Simulation summary

With PBEsol, we obtain for CdSn3 (I4/mmm) a volumetric mass density of 7.639 g/cc, a mean nearest-neighbour (NN) spacing of 3.215 Å, a unit cell dimension a of 4.547 Å, a cell parameter along the c axis of 9.851 Å and a Cd-site bond length averaged over the 12 nearest neighbours of 3.306 Å. With r2SCAN, we obtain for ScZr3N (Pm-3m) a volumetric mass density of 5.799 g/cc, a mean nearest-neighbour (NN) spacing of 2.473 Å, a unit cell dimension a of 4.567 Å and a N-site bond length averaged over the 6 nearest neighbours of 2.283 Å. Calculations on In4P2NSb (P3m1) with r2SCAN yield a volumetric mass density of 5.433 g/cc, a mean nearest-neighbour (NN) spacing of 2.443 Å, a unit cell dimension a of 4.106 Å, a cell parameter along the c axis of 13.76 Å and a N-site bond length averaged over the 4 nearest neighbours of 2.354 Å. With r2SCAN, we obtain for Nb5V2 (R-3m) a volumetric mass density of 8.043 g/cc, a mean nearest-neighbour (NN) spacing of 2.702 Å, a unit cell dimension a of 4.540 Å, a cell parameter along the c axis of 19.65 Å and a V-site bond length averaged over the 8 nearest neighbours of 2.767 Å. With HSE06, we obtain for In5P4Sb (Cm) a volumetric mass density of 4.980 g/cc, a mean nearest-neighbour (NN) spacing of 2.580 Å, a unit cell dimension a of 14.12 Å, a lattice parameter b of 4.259 Å, a cell parameter along the c axis of 10.44 Å and a β angle of the conventional unit cell of 119.5 deg. Calculations on CuAg3La2 (Cm) with r2SCAN yield a volumetric mass density of 7.902 g/cc, a mean nearest-neighbour (NN) spacing of 2.857 Å, a unit cell dimension a of 10.79 Å, a lattice parameter b of 4.736 Å, a cell parameter along the c axis of 7.363 Å and a β angle of the conventional unit cell of 132.0 deg. With r2SCAN, we obtain for Ge5SSe2Te2 (R-3m) a volumetric mass density of 5.743 g/cc, a mean nearest-neighbour (NN) spacing of 2.841 Å, a unit cell dimension a of 4.050 Å, a cell parameter along the c axis of 49.36 Å and a Ge-site bond length averaged over the 6 nearest neighbours of 2.861 Å. With r2SCAN, we obtain for CdMgS2 (Pm) a volumetric mass density of 3.232 g/cc, a mean nearest-neighbour (NN) spacing of 2.467 Å, a unit cell dimension a of 6.884 Å, a lattice parameter b of 4.364 Å, a cell parameter along the c axis of 7.103 Å and a β angle of the conventional unit cell of 104.8 deg. Calculations on Ti2SeO (P-62m) with r2SCAN yield a volumetric mass density of 5.771 g/cc, a mean nearest-neighbour (NN) spacing of 2.379 Å, a unit cell dimension a of 5.472 Å, a cell parameter along the c axis of 6.350 Å, an average nearest-neighbor distance around O (CN = 6) of 2.399 Å and an average nearest-neighbor distance around Se (CN = 6) of 2.440 Å. With PBEsol, we obtain for Mg3Zr (P-6m2) a volumetric mass density of 3.118 g/cc, a mean nearest-neighbour (NN) spacing of 3.093 Å, a unit cell dimension a of 3.093 Å, a cell parameter along the c axis of 10.55 Å and a Mg-site bond length averaged over the 12 nearest neighbours of 3.137 Å. With r2SCAN, we obtain for InSb3N2As2 (P3m1) a volumetric mass density of 5.073 g/cc, a mean nearest-neighbour (NN) spacing of 2.388 Å, a unit cell dimension a of 3.629 Å and an average first-shell bond length around the Sb site of 2.381 Å. With r2SCAN, we obtain for Au5SiP (P4/mmm) a volumetric mass density of 13.94 g/cc, a mean nearest-neighbour (NN) spacing of 2.686 Å, a unit cell dimension a of 4.268 Å, a cell parameter along the c axis of 6.827 Å and an average first-shell bond length around the Au site of 2.892 Å.